- CaAl2Te4 (P-42m, no. 111): SCAN0 computed band gap 2.80 eV
- kesterite CZSiS: LDA (VWN) computed band gap 1.56 eV; vs experimental value: Cu2ZnSiS4 (α, orthorhombic): band gap 3.04 eV
- ZrPt3Ge2Si2 (Pm, no. 6), keeping the ZrNi3Ge2Si2 lattice: hybrid DFT (HSE06) computed band gap 0.00 eV
- Ti3VRu4 (P4/mmm): AM05 computed band gap 0.00 eV